Formula	Space group	Case	Functional	Order–disorder transition temperature from an MLIP-based cluster expansion [K]	Fraction of antisite defects at 1000 K (ML potential cluster expansion) [%]	Ordering energy from an MLIP-based cluster expansion [meV per atom]
hexagonal Hf3Ta2Ge3	P6_3/mcm	pair: Hf Ta	PET-MAD, in a cluster expansion on structures that the potential relaxed and DFT didn't	2810	1.9	101